DFT results

Q: What does r²SCAN give for Sc4GeSe3 [I4/mmm]?
A: The superconducting temperature at other mu star (0.10) is 0.11 K and the superconducting temperature at other mu star (0.16) is 0.00 K.

Task: estimate the r²SCAN result for ZrTaN [P4/nmm].
Answer: superconducting temperature at other mu star (0.10) 3.2 K and superconducting temperature at other mu star (0.16) 1.1 K

Task: estimate the r²SCAN result for Mg₆In₂N [Fm3̄m].
Answer: superconducting temperature at other mu star (0.10) 0.75 K and superconducting temperature at other mu star (0.16) 0.11 K

Task: estimate the r²SCAN result for TiPt₅Ga [P4/mmm].
Answer: superconducting temperature at other mu star (0.10) 0.00 K and superconducting temperature at other mu star (0.16) 0.00 K

Task: estimate the r²SCAN result for cubic dititanium carbide.
Answer: superconducting temperature at other mu star (0.10) 0.00 K and superconducting temperature at other mu star (0.16) 0.00 K

Task: estimate the r²SCAN result for SrMg2Pt [Cmcm].
Answer: superconducting temperature at other mu star (0.10) 0.32 K and superconducting temperature at other mu star (0.16) 0.00 K

Task: estimate the r²SCAN result for MgRh₄Zn₂Ge [P4/mmm].
Answer: superconducting temperature at other mu star (0.10) 0.00 K and superconducting temperature at other mu star (0.16) 0.00 K

Task: estimate the r²SCAN result for La3V2N6 [I4/mmm].
Answer: superconducting temperature at other mu star (0.10) 3.8 K and superconducting temperature at other mu star (0.16) 1.2 K

Q: What does r²SCAN give for Sc₂Ir₅P₂ [P4/mmm]?
A: The superconducting temperature at other mu star (0.10) is 0.00 K and the superconducting temperature at other mu star (0.16) is 0.00 K.

Q: What does r²SCAN give for BaIn [Cmcm]?
A: The superconducting temperature at other mu star (0.10) is 0.00 K and the superconducting temperature at other mu star (0.16) is 0.00 K.

Task: estimate the r²SCAN result for Li₂PdGa [F4̄3m].
Answer: superconducting temperature at other mu star (0.10) 0.93 K and superconducting temperature at other mu star (0.16) 0.19 K

Task: estimate the r²SCAN result for Rh₄AlSi₃ [R3].
Answer: superconducting temperature at other mu star (0.10) 7.7 K and superconducting temperature at other mu star (0.16) 4.1 K

Task: estimate the r²SCAN result for Sc₂GeAs [Cmcm].
Answer: superconducting temperature at other mu star (0.10) 0.00 K and superconducting temperature at other mu star (0.16) 0.00 K

Q: What does PBEsol with spin–orbit coupling give for filled skutterudite SrPt₄Ge₁₂?
A: The superconducting temperature at other mu star (0.10) is 6.2 K and the superconducting temperature at other mu star (0.16) is 3.6 K.

Q: What does r²SCAN give for Mg₂Ni₃P [R3̄m]?
A: The superconducting temperature at other mu star (0.10) is 0.34 K and the superconducting temperature at other mu star (0.16) is 0.00 K.

Q: What does r²SCAN give for monoclinic CoGe [C2/m]?
A: The superconducting temperature at other mu star (0.10) is 0.00 K and the superconducting temperature at other mu star (0.16) is 0.00 K.

Task: estimate the PBEsol with spin–orbit coupling result for tantalum diboride [I4₁/amd].
Answer: superconducting temperature at other mu star (0.10) 10 K and superconducting temperature at other mu star (0.16) 5.2 K

Task: estimate the PBEsol with spin–orbit coupling result for Sc₄SbS₂ [Cmcm].
Answer: superconducting temperature at other mu star (0.10) 0.00 K and superconducting temperature at other mu star (0.16) 0.00 K

Task: estimate the r²SCAN result for ZrNi₂Al₅ [I4/mmm].
Answer: superconducting temperature at other mu star (0.10) 0.00 K and superconducting temperature at other mu star (0.16) 0.00 K

Q: What does r²SCAN give for Cu3Si [Imm2]?
A: The superconducting temperature at other mu star (0.10) is 0.00 K and the superconducting temperature at other mu star (0.16) is 0.00 K.

Q: What does PBEsol with spin–orbit coupling give for YCuSb₂ [P4/nmm]?
A: The superconducting temperature at other mu star (0.10) is 0.12 K and the superconducting temperature at other mu star (0.16) is 0.00 K.

Q: What does r²SCAN give for CaYPt₂ [P4/mmm]?
A: The superconducting temperature at other mu star (0.10) is 0.00 K and the superconducting temperature at other mu star (0.16) is 0.00 K.

Q: What does r²SCAN give for Mo₂AlC [R3m]?
A: The superconducting temperature at other mu star (0.10) is 0.81 K and the superconducting temperature at other mu star (0.16) is 0.00 K.

Q: What does r²SCAN give for maldonite (Au₂Bi)?
A: The superconducting temperature at other mu star (0.10) is 3.4 K and the superconducting temperature at other mu star (0.16) is 2.4 K.